DFT results

Al$_2$F$_2$O$_5$Yb$_3$ [I4/mmm, no. 139]; DFT (r2SCAN); mass per unit volume 8.43 g cm⁻³; energy above the convex hull of competing phases 93 meV atom⁻¹; cohesive energy of the solid 5.82 eV/atom
Al$_7$Ni$_3$O$_{24}$Yb$_6$ [I4$_1$/a, no. 88]; r²SCAN+U; mass per unit volume 6.92 g cm⁻³; energy above the convex hull of competing phases 33 meV atom⁻¹